Calculated properties

## NiGa3V4O16 (space group P-1), element: O, u: Ni 0
r²SCAN+U with 0 eV on Ni results
formation energy of a surface O vacancy: 0.42 eV

## orthorhombic CrTiO5 (space group Pnma), element: O
r²SCAN+U results
formation energy of a surface O vacancy: 2.43 eV

## triclinic Ti4VO8 (space group P1)
r²SCAN+U results
formation energy of a surface O vacancy: 5.40 eV

## triclinic K8Sr8BiV7O32 (space group P1), element: O
r2SCAN results
formation energy of a surface O vacancy: -0.01 eV

## tetragonal K2VO(P2O7) (space group P4bm)
r²SCAN+U results
formation energy of a surface O vacancy: 3.53 eV

## monoclinic MnTi23O48 (space group Cm), element: O
r²SCAN+U results
formation energy of a surface O vacancy: 1.59 eV

## cubic Sr2MgCrO6 (space group Fm-3m), element: O
r²SCAN+U results
formation energy of a surface O vacancy: 0.11 eV

## triclinic Rb4Sr4BiV3O16 (space group P-1), element: O
r2SCAN results
formation energy of a surface O vacancy: 0.24 eV

## monoclinic V2Si4O13 (space group C2), element: O
r²SCAN+U results
formation energy of a surface O vacancy: 5.95 eV

## triclinic Fe11O12 (space group P-1)
r²SCAN+U results
formation energy of a surface O vacancy: 3.17 eV

## monoclinic NiFe2Si2O8 (space group P21/c), element: O
r²SCAN+U results
formation energy of a surface O vacancy: 4.39 eV

## orthorhombic Ni2MoO6 (space group Pbcn)
r²SCAN+U results
formation energy of a surface O vacancy: 0.42 eV

## triclinic Sr7MnTaW7O32 (space group P1), element: O
r²SCAN+U+rVV10 results
formation energy of a surface O vacancy: 3.17 eV

## trigonal ZnMnTeO6 (space group P321)
r²SCAN+U results
formation energy of a surface O vacancy: -0.51 eV

## monoclinic PbVO4 (space group C2/c), element: O, face: (1 0 2)
r²SCAN+U results
formation energy of a surface O vacancy: 1.95 eV

## La16CuNi7O32 (space group P-1), element: O
r²SCAN+U results
formation energy of a surface O vacancy: 3.38 eV

## hexagonal PbV2O7 (space group P63/m), element: O
r²SCAN+U results
formation energy of a surface O vacancy: 1.52 eV

## hexagonal KMnP3O9 (space group P-6c2)
r²SCAN+U results
formation energy of a surface O vacancy: 3.46 eV

## orthorhombic TiV2MoO10 (space group Pmn21), element: O
r²SCAN+U results
formation energy of a surface O vacancy: 2.90 eV

## monoclinic Fe13O20 (space group P21/c), element: O, face: (0 1 1)
r²SCAN+U results
formation energy of a surface O vacancy: 0.32 eV

## cubic MnV2O7 (space group Pa-3), element: O
r²SCAN+U results
formation energy of a surface O vacancy: -0.40 eV

## monoclinic Sr3PoO6 (space group P21/c), element: O, face: (0 1 1)
r2SCAN results
formation energy of a surface O vacancy: 1.85 eV

## triclinic NaCa6MnW8O32 (space group P1), element: O
r²SCAN+U+rVV10 results
formation energy of a surface O vacancy: 3.52 eV

## orthorhombic C4AF (Ca2FeAlO5) (space group Pmc21), element: O
r²SCAN+U results
formation energy of a surface O vacancy: 2.98 eV

## Y2Co2O7 (space group Fd-3m), element: O
r²SCAN+U results
formation energy of a surface O vacancy: -0.62 eV

## trigonal BaPa2O6 (space group P-31m), element: O
r2SCAN results
formation energy of a surface O vacancy: 6.09 eV

## triclinic MnW7O24 (space group P-1), element: O
r²SCAN+U results
formation energy of a surface O vacancy: -1.12 eV

## Li2NiO3 (space group Fddd), element: O
r²SCAN+U results
formation energy of a surface O vacancy: 0.34 eV

## monoclinic AgVO4 (space group C2/c), element: O
r²SCAN+U results
formation energy of a surface O vacancy: -0.65 eV

## Sm2LuMnO6 (space group P21/c), element: O
r²SCAN+U results
formation energy of a surface O vacancy: 3.27 eV

## cubic TiTaVO7 (space group P213), element: O
r2SCAN results
formation energy of a surface O vacancy: 3.52 eV

## Cr2TiO5 (space group Cmcm)
r²SCAN+U results
formation energy of a surface O vacancy: 5.14 eV